Computed values

Calculations on RbPdCd3 [Imma] with r²SCAN+rVV10, harmonic yield a lowest optical phonon frequency ω_opt(Γ) in r2SCAN (< 0 if imaginary) of -13 cm^-1, a r2SCAN maximum zone-center phonon frequency without the nonanalytic correction of 221 cm^-1, a r2SCAN frequency of the softest cell-doubling mode (imaginary shown as negative) of 11 cm^-1, a frequency of the leading phonon instability in r²SCAN (negative, 0 if no mode is unstable) of -13 cm^-1 and a highest lattice vibrational frequency from the r2SCAN meta-GGA of 233 cm^-1.
With r²SCAN, harmonic, we obtain for LiTlZnS2 [I-4m2] a lowest optical phonon frequency ω_opt(Γ) in r2SCAN (< 0 if imaginary) of 17 cm^-1, a r2SCAN maximum zone-center phonon frequency without the nonanalytic correction of 431 cm^-1, a r2SCAN frequency of the softest cell-doubling mode (imaginary shown as negative) of -6 cm^-1, a frequency of the leading phonon instability in r²SCAN (negative, 0 if no mode is unstable) of -6 cm^-1 and a highest lattice vibrational frequency from the r2SCAN meta-GGA of 450 cm^-1.
Calculations on Pd3P [Pnma] with r²SCAN, harmonic yield a lowest optical phonon frequency ω_opt(Γ) in r2SCAN (< 0 if imaginary) of -9 cm^-1, a r2SCAN maximum zone-center phonon frequency without the nonanalytic correction of 407 cm^-1, a r2SCAN frequency of the softest cell-doubling mode (imaginary shown as negative) of 28 cm^-1, a frequency of the leading phonon instability in r²SCAN (negative, 0 if no mode is unstable) of -9 cm^-1 and a highest lattice vibrational frequency from the r2SCAN meta-GGA of 407 cm^-1.
With r²SCAN, harmonic, we obtain for Pd3Pb2Te [Cmcm] a lowest optical phonon frequency ω_opt(Γ) in r2SCAN (< 0 if imaginary) of 25 cm^-1, a r2SCAN maximum zone-center phonon frequency without the nonanalytic correction of 183 cm^-1, a r2SCAN frequency of the softest cell-doubling mode (imaginary shown as negative) of 23 cm^-1, a frequency of the leading phonon instability in r²SCAN (negative, 0 if no mode is unstable) of 0 cm^-1, a highest lattice vibrational frequency from the r2SCAN meta-GGA of 184 cm^-1 and an avg. phonon freq. (DFT, r2SCAN) of 94 cm^-1.